Computed values

Compound & Space group & Case & Theory & Remark & Base-10 logarithm of the solid solubility of bromine at 100 °C in atoms per matrix atom & Base-10 logarithm of the solid solubility of bromine at 400 °C in atoms per matrix atom & Base-10 logarithm of the solid solubility of bromine at 800 °C in atoms per matrix atom \\
\hline
AlRh & No. 221 & interstitial Br, in equilibrium with HBr and H$_{2}$ at 1 bar each, compound phases excluded & r2SCAN meta-GGA & not checked against measurements; the small cell strains the interstitial, raising its energy & -140.4 & -80.0 & -51.8 \\